Calculated properties

Ir(C₂H₄)₂(acac)/O₃ thermal ALD of Ir on Ir(111) with an additional H₂ pulse at the end of each cycle, doses: 10 Pa for 2 s then 100 Pa for 10 s then 100 Pa for 10 s, with 5 s purges, acac: acetylacetonate; a mean-field microkinetic model on rev-vdW-DF2 (worse than guessing on published processes) (remark: this model missed its lab check; the model has no sink for the precursor's carbon, so any that stays limits growth; no growth of Ir; that may be false, as this functional puts deposition too far uphill); net growth per cycle (GPC) of Ir at 100 °C 0.030 atoms/nm²